DFT results

tetragonal Hf2CN (space group P4/mmm); revPBE (remark: doubtful: it includes the strain energy of another functional's geometry); ΔE_mix vs. Fm-3m HfN and Fm-3m HfC -67.98 meV atom⁻¹
cubic Hf4C3N (space group Pm-3m); DFT-PBE (remark: doubtful: it includes the strain energy of another functional's geometry); ΔE_mix vs. Fm-3m HfN and Fm-3m HfC -54.81 meV atom⁻¹
orthorhombic Hf3C2N (space group Immm); SCAN (remark: doubtful: it includes the strain energy of another functional's geometry); ΔE_mix vs. Fm-3m HfN and Fm-3m HfC -75.14 meV atom⁻¹